Calculated properties

Task: estimate the PBEsol result for a bismuth substitutional on tantalum in trirutile nickel tantalate (substituted fraction x = 1/8).
Answer: substitution energy E_sub 7.37 eV

Q: What does LDA give for a neutral I vacancy (site 3 of 3) in Zn3SbI3 [Pm] (28-atom cell, from the pure elements) (remark: doubtful: it includes the strain energy of another functional's geometry)?
A: The defect formation energy is 3.85 eV.